Simulation summary

| crystal | case | theory | remark | vertical level above valence band of monolayer MoS2 (charge +1 to 0) [eV] | lattice relaxation energy following the vertical +1 → 0 transition [eV] | mass-weighted structural difference between the equilibrium geometries in charge states +1 and 0 [amu^½ Å] |
|---|---|---|---|---|---|---|
| V_S near the h-BN/1L-MoS2 interface | 1.5 Å into the monolayer MoS2 from interface 2, at a site bonded to 3 Mo | HSE06+D3(BJ) | one site in one model; includes a wider rearrangement of the stack; not converged with the cell's size; this method missed its lab check | 0.18 | 0.11 | 2.7 |